MnAs2S4 (C2/m, no. 12) by r2SCAN+rVV10 shifted to the HSE06 gap => computed E_onset − Eg 0.24 eV, direct absorption onset at α = 10 μm⁻¹ 2.61 eV, direct absorption coefficient at 589 nm 6.0 per μm, ideal solar cell efficiency η (thickness L = 0.5 μm, direct absorption) 22.4 %